Calculated properties

* amorphous InGaZnO4 of low density (5.24 g/cm³), O atom (bonded to 3 In and 1 Zn; 2.54 Å from the defect) at an O vacancy holding two H (charge 0; as two H on metals; the missing O was bonded to 2 In and 2 Zn; nearest metals In at 1.9 Å, In at 2.2 Å, Zn at 2.3 Å, Zn at 2.3 Å and Ga at 3.4 Å): r2SCAN (remark: not checked against measurements; a learned potential made the glass; with the core hole its sign may differ) initial-state O 1s core-level binding energy shift relative to the O average in the defect-free film -0.04 eV, initial-state contribution to the O 1s binding energy shift, referenced to the same atom with no defect present 0.12 eV